First-principles data

HfAu₂Zn in Fm-3m, no. 225
functional: r2SCAN+SOC
volume: 17.4 Å^3/atom

pyrite-type magnesium peroxide, arsenic substitutional on magnesium (AsMg), 1 in 16
functional: r2SCAN+D3(BJ)
remark: doubtful: the cell's symmetry or starting geometry may have kept it from a lower structure
maximum site-projected spin moment: 0.069 μB

Ba₆Mg₂In(110) in Fmmm, no. 69, 11.2 Å film
functional: vdW-DF
density of states N(E) averaged over approximately EF ± 0.2 eV: 0.937 states/eV per atom

InCu₃Au₄Sn₄(100) in C2/m, no. 12, 6.6 Å film
functional: DFT-PBEsol
surface energy σ: 0.72 J/m2